[r2SCAN meta-GGA] Mn2(CN2)N in R-3m: modulus of rigidity = 45 GPa, tensile modulus = 121 GPa
[DFT (PBE)] MnBeB in P-62m: modulus of rigidity = 202 GPa, tensile modulus = 480 GPa